crystal	space group	method	elastic modulus c11 [GPa]	elastic modulus c12 [GPa]	elastic modulus c13 [GPa]	elastic modulus c33 [GPa]	elastic modulus c44 [GPa]	elastic modulus c14 [GPa]
3R beta-CuSCN	R3m	r2SCAN	58.1	32.7	35.6	223	8.0	1.9